Calculations on the Ta_Al substitutional defect at the NiAl(110)/Ru(0001) coincidence-lattice interface (one solute atom per 0.93 nm², matched at 8:15 surface cells, rotated by 30°, Ru strained by -0.2% and -2.2%) with PBEsol (remark: the same calculation in r2SCAN missed its lab check; an idealized interface, with no sites tried inside the Ru; the conductor would break within itself first) yield a solute-induced change in the work of separation per solute atom in the Rice-Wang model, solute on the NiAl side after fracture (negative = embrittling) of 0.25 eV.
Calculations on Ti substituting for Si at the coincidence interface of Si-terminated CoSi2(111) with Ti(0001) (one solute atom per 0.86 nm², matched at 7:12 surface cells, rotated by 10.9°, Ti strained by -2.2% and -2.2%) with PBEsol (remark: the same calculation in r2SCAN missed its lab check; an idealized interface, with no sites tried inside the Ti; the partner has distorted; the fracture surfaces are metastable; the interface was relaxed in a higher electronic state; the conductor would break within itself first) yield a solute-induced change in the work of separation per solute atom in the Rice-Wang model, solute on the CoSi2 side after fracture (negative = embrittling) of 0.13 eV.
Calculations on the Cu_Sc substitutional defect at the Al3Sc(111)/Ti(0001) coincidence-lattice interface (one solute atom per 0.87 nm², matched at 1:4 surface cells, rotated by 0°, Ti strained by -1.6% and -1.6%) with r2SCAN (remark: this method missed its lab check; an idealized interface, with no sites tried inside the Ti; the conductor would break within itself first) yield a Rice-Wang change in cleavage work per impurity atom (negative when embrittling), impurity left on the Ti side of the cleaved interface of 1.59 eV and a ΔW_sep (solute on the Ti fracture surface) of 0.29 J m-2.
With RPBE, we obtain for Pd at the Σ13 (431)[-111] symmetric tilt grain boundary in fcc Cu (one solute atom per 0.98 nm²) (remark: only its sign in r2SCAN was checked against measurements) a Rice-Wang change in cleavage work per impurity atom (negative when embrittling), impurity left in place on cleavage of 0.19 eV.
With PBEsol, we obtain for Ru substituting for Al at the coincidence interface of Al-terminated θ-CuAl2(001) with Ti(0001) (one solute atom per 1.08 nm², matched at 3:15 surface cells, rotated by 15°, Ti strained by 0.1% and -3.6%) (remark: the same calculation in r2SCAN missed its lab check; an idealized interface, with no sites tried inside the Ti; the partner has distorted; the interface was relaxed in a higher electronic state; the conductor would break within itself first; the fracture surfaces are metastable) a Rice-Wang change in cleavage work per impurity atom (negative when embrittling), impurity left on the Ti side of the cleaved interface of 1.27 eV.
With r2SCAN, we obtain for In impurity in the Σ5 (001) twist GB of bcc Mo (one solute atom per 0.99 nm²) (remark: only its sign was checked against measurements) a free-surface minus interface segregation energy per solute atom (Rice-Wang, negative = embrittling), with the most stable site on either fracture surface of -1.94 eV and a W_sep(segregated) − W_sep(clean), solute at the lowest-energy site on either fracture surface of -0.31 J m-2.
Calculations on Si substituting for Ni at the coincidence interface of NiAl(110) with N-terminated wurtzite AlN(000-1) (one solute atom per 0.93 nm², matched at 8:11 surface cells, rotated by 12.4°, AlN strained by 3.7% and -2.7%) with r2SCAN (remark: this method missed its lab check; an idealized interface, with no sites tried inside the AlN; the conductor would break within itself first) yield a solute-induced change in the work of separation per solute atom in the Rice-Wang model, solute on the NiAl side after fracture (negative = embrittling) of -0.33 eV and a ΔW_sep (solute on the NiAl fracture surface) of -0.06 J m-2.
Calculations on Fe at the coincidence interface of Mo(001) with TiN(001) (one solute atom per 0.79 nm², matched at 8:9 surface cells, rotated by 45°, TiN strained by -0.7% and -0.7%) with r2SCAN (remark: this method missed its lab check; an idealized interface, with no sites tried inside the TiN) yield a Rice-Wang change in cleavage work per impurity atom (negative when embrittling), impurity left on the Mo side of the cleaved interface of 0.73 eV and a ΔW_sep (solute on the Mo fracture surface) of 0.15 J m-2.